With r2SCAN+rVV10, we obtain for the reaction O-[C3H9Si]* + ZnEt2 → O-ZnEt* + [C3H9Si]Et (ZnEt2 = diethylzinc) at a full inhibitor layer of (dimethylamino)trimethylsilane (bound by SiMe3(NMe2) + H* → SiC3H9* + C2H7N; 2.7 per nm²) on amorphous Al2O3 with 7.2 OH per nm² (1.11 nm² cell) (remark: one patch of a glass that a learned potential made; the slab has a lower form) a Bader charge of the reacting O atom at the transition state of -1.58 e, a Bader charge of the reacting Si atom at the transition state of 2.95 e, a Bader charge of the reacting Zn atom at the transition state of 1.02 e and a Bader charge of the reacting C atom at the transition state of -0.56 e.

Calculations on the reaction O-H* + Ni(dmap)2 → O-Ni(dmap)* + Hdmap (Ni(dmap)2 = bis(1-dimethylamino-2-propoxo)nickel) at a full inhibitor layer of (dimethylamino)trimethylsilane (bound by SiMe3(NMe2) + H* → SiC3H9* + C2H7N; 2.8 per nm²) on amorphous SiO2 with 4.1 OH/nm² (1.45 nm² cell) with r2SCAN+rVV10 (remark: not checked against measurements; from a constrained structure, not a true saddle; its electronic state is in doubt; one patch of a glass that a learned potential made; the slab has a lower form) yield a transition-state energy (relative to the separated reactants) of 2.24 eV and a shift of the transition-state energy by the inhibitor (inhibited less uninhibited surface, each at its best site) of 3.75 eV.

Calculations on the reaction Hf(NMe2)4 → C8H23HfN4* + H* (by C-H scission; Hf(NMe2)4 = tetrakis(dimethylamido)hafnium) at a full inhibitor layer of butyl(dimethylamino)dimethylsilane (bound by SiMe2(nBu)(NMe2) → SiC8H20N* + ½ H2; 1.9 per nm²), less one molecule per cell, on clean Ru(0001) surface (1.57 nm² cell, gas at 10 Pa) with transition-state theory on rev-vdW-DF2//r2SCAN+rVV10 (remark: not checked against measurements; a higher saddle may lie on the way; an unconfirmed saddle; no path to this product was searched; the inhibitors move aside, over an unknown barrier; with estimated vibrations) yield a log10 of the reverse rate constant in s⁻¹ (250 °C) of 6.1.

Calculations on the reaction Ru(chd)(CO)3 → Ru(chd)(CO)2* + CO* (Ru(chd)(CO)3 = tricarbonyl(1,3-cyclohexadiene)ruthenium) at a full inhibitor layer of 3-hexyne (bound by hexyne → C6H9* + ½ H2; 2.7 per nm²) on bare Cu(111) (1.48 nm² cell) with r2SCAN+rVV10 yield a reacting Ru-C distance at the transition state of 2.41 Å, a reacting Ru-Cu distance at the transition state of 5.54 Å and a reacting C-Cu distance at the transition state of 3.73 Å.

With r2SCAN+rVV10, we obtain for the reaction HfCl4 → HfCl3* + Cl* at a full inhibitor layer of (dimethylamino)trimethylsilane (bound by SiMe3(NMe2) → SiC3H9* + C2H6N*; 1.2 per nm²), less one molecule per cell, on (2×1)-O/W(110) with 1/2 ML of O at 3-fold sites (1.70 nm² cell) a Bader charge of the reacting W atom at the transition state of 0.55 e, a Bader charge of the reacting O atom at the transition state of -1.27 e, a Bader charge of the reacting Hf atom at the transition state of 2.51 e and a Bader charge of the reacting Cl atom at the transition state of -0.63 e.

With transition-state theory on r2SCAN+rVV10, we obtain for Mo(CO)6 adsorbed on a full inhibitor layer of ethanethiol (bound by EtSH → C2H5S* + ½ H2; 5.0 per nm²) on bare TiN(100) surface (1.78 nm² cell, gas at 10 Pa) (remark: not checked against measurements; its electronic state is in doubt; with estimated vibrations) a log10 of the equilibrium fractional coverage by the intact molecule, ignoring reactions (250 °C) of -9.4.

Calculations on the reaction O-H* + HfCp(OMe)3 → O-Hf(OMe)3* + CpH (HfCp(OMe)3 = (cyclopentadienyl)trimethoxohafnium) at a full inhibitor layer of aniline (bound by aniline + OH* → C6H6N* + H2O; 4.2 per nm²) on amorphous HfO2 with 6.7 OH/nm² (1.19 nm² cell, gas at 10 Pa) with transition-state theory on optB88-vdW//r2SCAN+rVV10 (remark: not checked against measurements; from a constrained structure, not a true saddle; one patch of a glass that a learned potential made; the final products' energy is unknown; with estimated vibrations) yield a log10 of the net rate per site in s⁻¹, ignoring competing reactions (150 °C) of -38.7, a log10 of the net rate per site in s⁻¹, ignoring competing reactions (250 °C) of -32.7 and a log10 of the net rate per site in s⁻¹, ignoring competing reactions (350 °C) of -28.6.

Calculations on bis(ethylcyclopentadienyl)ruthenium adsorbed on a full inhibitor layer of bis(dimethylamino)dimethylsilane (bound by SiMe2(NMe2)2 + H* → SiC4H12N* + C2H7N; 1.9 per nm²) on OH-terminated disordered RuO2 layer on Ru(0001) at 3.8 OH/nm², modelling native ruthenium oxide (1.57 nm² cell, gas at 10 Pa) with transition-state theory on optB88-vdW//r2SCAN+rVV10 (remark: not checked against measurements; its electronic state is in doubt; one patch of a glass that a learned potential made; with estimated vibrations) yield a log10 of the equilibrium fractional coverage by the intact molecule, ignoring reactions (250 °C) of -5.5.